Formula; Symmetry; System; Theory; Remark; Result
BaGaAlSe4; P4/nbm, No. 125; -1.5% (001) biaxial strain; DFT (r2SCAN); -; softest optical mode frequency at q = 0 (negative if unstable) 33.92 1/cm
Sr2Ru4Si2AsP; Amm2, No. 38; uniaxially strained by -3% along [010], zero transverse strain; MACE-MPA-0 (machine-learned potential); -; softest optical mode frequency at q = 0 (negative if unstable) 96.47 1/cm
Mg2V2Zr; I4/mmm, No. 139; -; DFT (PBEsol); "not the ground state; doubtful"; softest optical mode frequency at q = 0 (negative if unstable) 81.27 1/cm
MgZn2O3; Pmn21; -; DFT (r2SCAN); -; "softest optical mode frequency at q = 0 (negative if unstable) 69.11 1/cm; isotropic average of the lattice thermal conductivity tensor at 300 K 27.17 W m-1 K-1; κl,avg (300 K, no isotope scattering) 29.01 W m-1 K-1"
BP; P-6m2, No. 187; -1% [1-100] uniaxial strain; DFT (LDA); -; softest optical mode frequency at q = 0 (negative if unstable) 40.40 1/cm
BaFeAsO6; P312, No. 149; -; MACE-MPA-0 (machine-learned potential); not the ground state; softest optical mode frequency at q = 0 (negative if unstable) 83.89 1/cm
CaCr2As2; P-3m1, No. 164; -; DFT (r2SCAN); not the ground state; softest optical mode frequency at q = 0 (negative if unstable) 102.6 1/cm
Ag3AuSn2; P-3m1; -; hybrid DFT (HSE06); -; softest optical mode frequency at q = 0 (negative if unstable) 24.74 1/cm
In4AlP4As; Imm2; +3% biaxial strain in the (010) plane, other dimensions held; DFT (PBEsol); -; softest optical mode frequency at q = 0 (negative if unstable) 50.25 1/cm
Bi2Si2O7; C2/m; at 6 GPa; r²SCAN+D3(BJ)-ATM; -; "softest optical mode frequency at q = 0 (negative if unstable) 64.05 1/cm; direction-averaged optical dielectric constant 4.062; isotropically averaged refractive index n(λ → ∞) 2.015"
MgSc2Pd3; P4/mmm; at 5 GPa; DFT (r2SCAN); -; softest optical mode frequency at q = 0 (negative if unstable) 88.59 1/cm
SrAu2Ga; R-3m, No. 166; -; DFT (r2SCAN); -; softest optical mode frequency at q = 0 (negative if unstable) 62.85 1/cm